DFT results

| Crystal | Space group | Method | Calculated direct gap Eg,dir [eV] |
|---|---|---|---|
| Li7O6Ta | R3 | vdW-DF-C09 | 4.585 |
| CH4N2O | Pnma | DD-RSH-CAM | 9.445 |